Simulation summary

formula; system; theory; remark; ¹⁷O HFC principal value Aii (lowest in magnitude) [MHz]; intermediate-magnitude principal value of the ¹⁷O hyperfine tensor [MHz]; largest-magnitude principal value of the ¹⁷O hyperfine tensor [MHz]; core-polarisation term of the isotropic ¹⁷O HFCC [MHz]
hafnon (HfO4Si); Hf-site Cu (CuHf), charge -1, spin 1, about C2v symmetry, nucleus: O with 1 Si at 1.63 Å, 1 Cu at 1.99 Å and 1 Hf at 2.26 Å, 1.99 Å from the atom with the most spin, mean of 2 alike; HSE06; -; -25.2; -25.5; -54.2; 7.29
ferroelectric orthorhombic HfO2; C-Mg pair (CO–MgHf), charge +1, spin 1/2, on the O site with 3 Hf at a mean 2.10 Å, about C1 symmetry, nucleus: O with 1 C at 1.39 Å, 1 Mg at 2.13 Å and 2 Hf at 2.29 to 2.64 Å, 1.39 Å from the atom with the most spin; HSE06; the electron may be partly the host's own; 0.64; 2.05; -59.4; 15.3